DFT results

Be-doped wurtzite ZnO with Be on 8.33% of cation sites, (0001) thin film under 0% biaxial strain, one quasirandom Zn₄₄Be₄O₄₈ supercell; r2SCAN+rVV10 (remark: not checked against measurements); electromechanical coupling kt²: 7.8 %
SiHCl₃ on the bare (111) surface of bixbyite Y₂O₃, coverage 0.52 per nm², reacted: split into SiHCl2 (on O) and Cl (on Y), 1 Si-Cl bond opened; RPBE-D3//r2SCAN+rVV10 (remark: not checked against measurements; other products may be lower); reactive adsorption energy from the gas (negative if exothermic): -3.39 eV
F on O's site in amorphous In-Zn oxide (In:Zn = 1:5), at an O site originally bonded to Zn at 2.00 Å, Zn at 2.11 Å, In at 2.15 Å, In at 2.21 Å; HISS (remark: a learned potential made the glass; not checked against measurements; one site in one model); transition level below conduction band (+1/-1): -0.54 eV
clean W(110) surface, reaction [C5H14NSi]* + SiH(NMe2)3 → NMe2* + [C5H14NSi]SiH(NMe2)2* (SiH(NMe2)3 = tris(dimethylamino)silane) at a full inhibitor layer of (dimethylamino)trimethylsilane (bound by SiMe3(NMe2) → SiC5H14N* + ½ H2; 2.0 per nm²), in-plane cell area 1.48 nm², pressure of the gas 10 Pa; transition-state theory on r2SCAN+rVV10 (remark: not checked against measurements; from a constrained structure, not a true saddle; with estimated vibrations); log10 of the prefactor of the reaction from the adsorbed state in s⁻¹ (250 °C): 10.3; log10 of the rate constant of the reaction from the adsorbed state in s⁻¹ (250 °C): -29.4
gaseous Cu(dmae)2, dmae: 2-dimethylaminoethoxo; PBE0-D3(BJ); dipole moment: 0.02 D; HOMO energy: -5.53 eV; calculated HOMO-LUMO gap: 4.60 eV; zero-point energy: 762.3 kJ/mol; standard entropy at 298 K: 513 J/(mol K); harmonic wavenumber of the strongest infrared band: 3008 cm-1
unimolecular decomposition of CHClBr₂(g) to CHClBr(g) and Br(g); r2SCAN-D4//ωB97X-D3(BJ) (remark: not checked against measurements); bond dissociation energy at 0 K: 2.38 eV
amorphous InGaZnO₄ (a-InGaZnO₄), O atom (bonded to 3 In, 1 Ga and 1 Zn; 2.48 Å from the defect) at an O vacancy holding one H (charge +1; as H on metal; the missing O was bonded to 1 In, 1 Ga and 2 Zn; nearest metals Ga at 2.0 Å, Zn at 2.2 Å, Zn at 2.4 Å, In at 3.0 Å and Ga at 3.1 Å); HSE06 on r2SCAN geometries (remark: such values missed their lab check; a learned potential made the glass); quadrupole coupling C_Q of ¹⁷O: 2.36 MHz
the gas-phase dissociation Hf(OiPr)2⁻ → Hf(OiPr) + OiPr⁻; ωB97M-V//ωB97X-D3(BJ) (remark: not checked against measurements); dissociation energy at 0 K: 3.62 eV